DFT results

compound; case; functional; remark; barrier height measured from the initial state of the reaction path [eV]; transition-state energy vs. reactants at infinite separation [eV]
amorphous SiO2 surface with 4.1 OH nm⁻²; etch step (*O)2SiF2 + HF(g) + NH3(g) → (*O)SiF3 + *OH + NH3(g) (HF breaking the Si-O back bond, with NH3 as the proton's relay), Si site, starting bonds (Å): F 1.58, F 1.58, O 1.59, O 1.61, cell 1.45 nm²; r2SCAN+rVV10; "this method missed its lab check on barriers; a barrierless path may exist; a higher saddle may lie on the way; one patch of a glass that a learned potential made; one site of one small amorphous model; the reference surface relaxed to a lower form; the saddle covers only a later part of the step; the surface is metastable, as it has a lower form"; 0.85; -1.15